Computed values

| Compound | Symmetry | experimental value | Functional | Remark | Top optical phonon [cm⁻¹] |
|---|---|---|---|---|---|
| A15 V₃Ni | - | - | PET-OMAD-S (machine-learned potential) | without LO-TO splitting | 306 |
| 15R-carborundum | - | highest zone-centre phonon 965 cm⁻¹ (15R, Raman) | non-SCC DFTB (tight binding) | without LO-TO splitting | 802 |
| SrAg₂GaSn | Imm2 | - | DFT-PBEsol | without LO-TO splitting | 205 |
| InGaPSb | P3m1 | - | DFT-PBEsol | without LO-TO splitting | 328 |